{"formula": "SrIrIn4", "sg": "Pmma", "xc": "r²SCAN", "elastic modulus c44 [GPa]": 48.5, "elastic modulus c55 [GPa]": 36.6, "elastic modulus c66 [GPa]": 49.9}
{"formula": "MnPO4", "sg": "C2/c", "xc": "r2SCAN+U", "elastic modulus c11 [GPa]": 259, "elastic modulus c12 [GPa]": 77.4, "elastic modulus c13 [GPa]": 78.6, "elastic modulus c22 [GPa]": 159, "elastic modulus c23 [GPa]": 38.0, "elastic modulus c33 [GPa]": 135}
{"formula": "Ba4SeSI2", "sg": "P2/m", "xc": "r2SCAN+rVV10", "elastic modulus c11 [GPa]": 57.9, "elastic modulus c12 [GPa]": 17.6, "elastic modulus c13 [GPa]": 28.1, "elastic modulus c22 [GPa]": 58.4, "elastic modulus c23 [GPa]": 28.2, "elastic modulus c33 [GPa]": 44.8}
{"formula": "monoclinic VMoO₅", "sg": "Cm, No. 8", "xc": "r2SCAN+U+rVV10", "elastic modulus c46 [GPa]": 1.0}
{"formula": "triclinic Ca₂[B₃O₃(OH)₆](OH)·3H₂O", "sg": "P1̄, No. 2", "xc": "r²SCAN", "elastic modulus c11 [GPa]": 85.9, "elastic modulus c12 [GPa]": 28.9, "elastic modulus c13 [GPa]": 28.0, "elastic modulus c22 [GPa]": 104, "elastic modulus c23 [GPa]": 27.1, "elastic modulus c33 [GPa]": 126}
{"formula": "orthorhombic Ti₄Pd₅Al", "sg": "Pmmm, No. 47", "xc": "r²SCAN", "elastic modulus c11 [GPa]": 271, "elastic modulus c12 [GPa]": 143, "elastic modulus c13 [GPa]": 66.2, "elastic modulus c22 [GPa]": 243, "elastic modulus c23 [GPa]": 132, "elastic modulus c33 [GPa]": 281}
{"formula": "tetragonal Ta₂NbPt", "sg": "P4₂/mmc, No. 131", "xc": "r²SCAN", "elastic modulus c11 [GPa]": 446, "elastic modulus c12 [GPa]": 122, "elastic modulus c13 [GPa]": 128, "elastic modulus c33 [GPa]": 438, "elastic modulus c44 [GPa]": 74.5, "elastic modulus c66 [GPa]": 76.9}
{"formula": "monoclinic AgCuSe", "sg": "C2/m, No. 12", "xc": "r²SCAN", "elastic modulus c44 [GPa]": 35.0, "elastic modulus c55 [GPa]": 7.8, "elastic modulus c66 [GPa]": 17.1, "elastic modulus c15 [GPa]": 5.3, "elastic modulus c25 [GPa]": 0.6, "elastic modulus c35 [GPa]": 0.1}
{"formula": "rhombohedral Ti₂Ta₂NbC₅", "sg": "R3m, No. 160", "xc": "r²SCAN", "elastic modulus c11 [GPa]": 585, "elastic modulus c12 [GPa]": 150, "elastic modulus c13 [GPa]": 170, "elastic modulus c33 [GPa]": 552, "elastic modulus c44 [GPa]": 227, "elastic modulus c14 [GPa]": 24.0}
{"formula": "monoclinic ordered W₀.₂₅Mo₀.₇₅", "sg": "Cm, No. 8", "xc": "r²SCAN", "elastic modulus c11 [GPa]": 458, "elastic modulus c12 [GPa]": 225, "elastic modulus c13 [GPa]": 167, "elastic modulus c22 [GPa]": 459, "elastic modulus c23 [GPa]": 167, "elastic modulus c33 [GPa]": 519}
{"formula": "AlNbO4", "sg": "C2/m", "xc": "r²SCAN", "elastic modulus c44 [GPa]": 62.6, "elastic modulus c55 [GPa]": 66.8, "elastic modulus c66 [GPa]": 59.7, "elastic modulus c15 [GPa]": 2.6, "elastic modulus c25 [GPa]": -4.9, "elastic modulus c35 [GPa]": 1.9}
{"formula": "CaLaAgSe3", "sg": "Cmcm", "xc": "r2SCAN+rVV10", "elastic modulus c44 [GPa]": 2.2, "elastic modulus c55 [GPa]": 23.7, "elastic modulus c66 [GPa]": 27.0}
{"formula": "tetragonal Mo₂Ru₅SiB₂", "sg": "P4/mbm, No. 127", "xc": "r²SCAN", "elastic modulus c11 [GPa]": 546, "elastic modulus c12 [GPa]": 218, "elastic modulus c13 [GPa]": 178, "elastic modulus c33 [GPa]": 611, "elastic modulus c44 [GPa]": 198, "elastic modulus c66 [GPa]": 150}
{"formula": "trigonal Bi₄SnSe₇", "sg": "P3̄m1, No. 164", "xc": "r2SCAN+rVV10", "elastic modulus c11 [GPa]": 85.9, "elastic modulus c12 [GPa]": 24.6, "elastic modulus c13 [GPa]": 21.5, "elastic modulus c33 [GPa]": 39.3, "elastic modulus c44 [GPa]": 21.4, "elastic modulus c14 [GPa]": 10.8}
{"formula": "orthorhombic Hf₂Ir₃Pt₃", "sg": "Pmmm, No. 47", "xc": "r²SCAN", "elastic modulus c44 [GPa]": 186, "elastic modulus c55 [GPa]": 183, "elastic modulus c66 [GPa]": 184}
{"formula": "Ru4IrGa5", "sg": "P4/mmm", "xc": "r²SCAN", "elastic modulus c11 [GPa]": 348, "elastic modulus c12 [GPa]": 169, "elastic modulus c13 [GPa]": 171, "elastic modulus c33 [GPa]": 351, "elastic modulus c44 [GPa]": 115, "elastic modulus c66 [GPa]": 118}